Computed values

| formula | case | theory | remark | result |
|---|---|---|---|---|
| organosilica glass (SiCOH) with Si:CH3 = 3:1 (model composition Si$_{30}$C$_{10}$O$_{55}$H$_{30}$) | reaction Si-CH3 + HCl → Si-Cl + CH4 of one molecule with one Si-CH3 bond, at one 1.84 Å bond picked as typical, with the attacked Si bonded to 3 O and 1 C, and the leaving C to 3 H and 1 Si at angles of 107°, 113° and 114° to the bond | transition-state theory on r2SCAN+rVV10 | not checked against measurements; the glass is a bond-switching model; no tunnelling or back reaction | log10 of the prefactor in s⁻¹ (including the zero-point term, 900 °C) 11.7 |
| amorphous LaAlO$_3$ network | reaction La-O + NH3 → La-NH2 + H-O of one molecule with one La-O bond, at one 2.59 Å bond picked as typical, with the attacked La bonded to 7 O, and the leaving O to 1 Al and 3 La at angles of 92°, 99° and 102° to the bond | transition-state theory on r2SCAN+rVV10 | not checked against measurements; a learned potential made the glass; other bonds change too; a higher saddle may lie on the way; no tunnelling or back reaction | log10 of the prefactor in s⁻¹ (including the zero-point term, 25 °C) 14.4; log10 of the prefactor in s⁻¹ (including the zero-point term, 400 °C) 13.5; log10 of the prefactor in s⁻¹ (including the zero-point term, 900 °C) 13.2 |
| hydrogenated amorphous silicon-carbon alloy (a-SiC:H) with 42 at.% H (model composition Si$_{40}$C$_{44}$H$_{60}$) | reaction Si-Si + H2O → Si-OH + H-Si of one molecule with one Si-Si bond, at one 2.4 Å bond picked as typical, with the attacked Si bonded to 1 H, 1 C and 2 Si, and the leaving Si to 3 C and 1 Si at angles of 89°, 111° and 119° to the bond | transition-state theory on r2SCAN+rVV10 | not checked against measurements; the glass is a bond-switching model; no tunnelling or back reaction | log10 of the prefactor in s⁻¹ (including the zero-point term, 25 °C) 12.8; log10 of the rate constant in s⁻¹ (once the molecule is beside the bond, 400 °C) -12.2; log10 of the rate per bond in s⁻¹ (in equilibrium with the gas at 1 bar, 400 °C) -15.5; log10 of the prefactor in s⁻¹ (including the zero-point term, 400 °C) 12.0; log10 of the rate constant in s⁻¹ (once the molecule is beside the bond, 900 °C) -2.2; log10 of the rate per bond in s⁻¹ (in equilibrium with the gas at 1 bar, 900 °C) -6.8 |
| hydrogenated amorphous silicon carbonitride (SiCN:H) with 39% H (modelled as Si36N22C28H54) | reaction Si-H + NH3 → Si-NH2 + H2 of one molecule with one Si-H bond, at one 1.47 Å bond picked as typical, with the attacked Si bonded to 1 H and 3 N, and the leaving H to 1 Si | transition-state theory on r2SCAN+rVV10 | not checked against measurements; the glass is a bond-switching model; no tunnelling or back reaction | log10 of the prefactor in s⁻¹ (including the zero-point term, 900 °C) 10.9 |
| a-SiOₓ (x = 1.75, Si$_{40}$O$_{70}$ model) | reaction Si-O + H2O → Si-OH + H-O of one molecule with one Si-O bond, at one 1.62 Å bond picked as typical, with the attacked Si bonded to 4 O, and the leaving O to 2 Si at an angle of 125° to the bond | transition-state theory on r2SCAN+rVV10 | not checked against measurements; the glass is a bond-switching model; the highest of 2 saddles; no tunnelling or back reaction | log10 of the prefactor in s⁻¹ (including the zero-point term, 900 °C) 11.4 |
| hydrogenated amorphous silicon nitride (a-SiN:H, 20 at.% H, Si$_{44}$N$_{62}$H$_{26}$ supercell) | reaction Si-H + HF → Si-F + H2 of one molecule with one Si-H bond, at one 1.48 Å bond picked for a low transition state, with the attacked Si bonded to H at 1.48, N at 1.71, N at 1.76 and N at 1.79 Å, and the leaving H to 1 Si | transition-state theory on r2SCAN+rVV10 | not checked against measurements; the glass is a bond-switching model; other bonds change too; the highest of 2 saddles; a higher saddle may lie on the way; no tunnelling or back reaction | log10 of the prefactor in s⁻¹ (including the zero-point term, 900 °C) 13.4 |
| OSG (SiCOH) with a Si-CH$_2$-Si to Si-O-Si ratio of 1:3 (Si$_{32}$C$_{16}$O$_{48}$H$_{32}$ cell) | reaction Si-C + H2O → Si-OH + H-C of one molecule with one Si-C bond, at one 1.86 Å bond picked as typical, with the attacked Si bonded to 3 O and 1 C, and the leaving C to 2 H and 2 Si at angles of 106°, 109° and 117° to the bond | transition-state theory on r2SCAN+rVV10 | not checked against measurements; the glass is a bond-switching model; no tunnelling or back reaction | log10 of the prefactor in s⁻¹ (including the zero-point term, 900 °C) 12.4 |
| amorphous SiO$_2$ network | reaction Si-O + H2 → Si-H + H-O of one molecule with one Si-O bond, at one 1.62 Å bond picked for a low transition state, with the attacked Si bonded to 4 O, and the leaving O to 2 Si at an angle of 132° to the bond | transition-state theory on r2SCAN+rVV10 | not checked against measurements; a learned potential made the glass; no tunnelling or back reaction | log10 of the prefactor in s⁻¹ (including the zero-point term, 900 °C) 10.8 |
| phosphorus-doped oxide (PSG) with 1 P per 8 Si (Si$_{32}$P$_4$O$_{74}$ cell) | reaction Si-O + HBr → Si-Br + H-O of one molecule with one Si-O bond, at one 1.62 Å bond picked as typical, with the attacked Si bonded to 4 O, and the leaving O to 2 Si at an angle of 148° to the bond | transition-state theory on r2SCAN+rVV10 | not checked against measurements; the glass is a bond-switching model; rough, as the saddle's unstable mode wasn't resolved; no tunnelling or back reaction | log10 of the prefactor in s⁻¹ (including the zero-point term, 25 °C) 11.6; log10 of the rate constant in s⁻¹ (once the molecule is beside the bond, 400 °C) 4.9; log10 of the rate per bond in s⁻¹ (in equilibrium with the gas at 1 bar, 400 °C) -9.9; log10 of the prefactor in s⁻¹ (including the zero-point term, 400 °C) 11.8; log10 of the rate constant in s⁻¹ (once the molecule is beside the bond, 900 °C) 7.9; log10 of the rate per bond in s⁻¹ (in equilibrium with the gas at 1 bar, 900 °C) -3.6 |
| porous methylated silica glass (SiCOH) containing two CH3 groups per three Si (modeled by Si$_{27}$C$_{18}$O$_{45}$H$_{54}$) | reaction Si-O + HBr → Si-Br + H-O of one molecule with one Si-O bond, at one 1.63 Å bond picked for a low product, with the attacked Si bonded to 3 O and 1 C, and the leaving O to 2 Si at an angle of 151° to the bond | transition-state theory on r2SCAN+rVV10 | not checked against measurements; the glass is a bond-switching model; rough, as the saddle's unstable mode wasn't resolved; no tunnelling or back reaction | log10 of the prefactor in s⁻¹ (including the zero-point term, 25 °C) 10.5; log10 of the rate constant in s⁻¹ (once the molecule is beside the bond, 400 °C) 2.3; log10 of the rate per bond in s⁻¹ (in equilibrium with the gas at 1 bar, 400 °C) -2.3; log10 of the prefactor in s⁻¹ (including the zero-point term, 400 °C) 11.2; log10 of the rate constant in s⁻¹ (once the molecule is beside the bond, 900 °C) 6.3; log10 of the rate per bond in s⁻¹ (in equilibrium with the gas at 1 bar, 900 °C) 0.8 |
| B/P co-doped amorphous silica (3 B and 2 P per 14 Si, Si$_{28}$B$_6$P$_4$O$_{75}$ supercell) | reaction B-O + H2O → B-OH + H-O of one molecule with one B-O bond, at one 1.36 Å bond picked for a low transition state, with the attacked B bonded to 3 O, and the leaving O to 1 B and 1 Si at an angle of 160° to the bond | transition-state theory on r2SCAN+rVV10 | not checked against measurements; the glass is a bond-switching model; no tunnelling or back reaction | log10 of the prefactor in s⁻¹ (including the zero-point term, 900 °C) 13.4 |